hybrid DFT (HSE06) run on 4H-SiC, Ir_i, 4H polytype, charge +2, spin 1/2, about Cs symmetry, nucleus: Si with 4 C at 1.76 to 2.04 Å and 1 Ir at 2.18 Å, 2.18 Å from the atom with the most spin (remark: this charge is never the stable one; sensitive to the k-mesh; the isotropic part lacks core polarization) finished: ²⁹Si Fermi contact term = -5.44 MHz, axial component b of the ²⁹Si hyperfine tensor (A∥ = a + 2b) = -6.68 MHz